Calculated properties

[optB88-vdW on rev-vdW-DF2 geometries] pristine (100) facet of Cu, ordered monolayer of the thiol C4H10S (R-SH → RS* + ½ H2, R = butyl), 3.94 molecules/nm², 1 per cell (remark: not checked against measurements; noisy by about 0.05 eV): φ (uncoated substrate) = 4.82 eV